Within r²SCAN, Te2Se [P6_3mc, No. 186] (started as Cmc21) (remark: doubtful: it includes the strain energy of another functional's geometry) is found to have a relative energy vs. the P63mc polymorph of 0.03 meV per atom. 3C-SiC was studied in non-SCC DFTB (tight binding), where its relative energy vs. the P63mc polymorph equals -5.36 meV per atom. CaAgAs [P-62m] was studied in WC, where its relative energy vs. the P63mc polymorph equals -59.11 meV per atom. WN [F-43m, No. 216] was studied in LDA (remark: doubtful: it includes the strain energy of another functional's geometry), where its relative energy vs. the P63mc polymorph equals 491.0 meV per atom. Within LDA, GaNiAgSc [F-43m, No. 216] (remark: doubtful: it includes the strain energy of another functional's geometry) is found to have a relative energy vs. the P63mc polymorph of 51.21 meV per atom.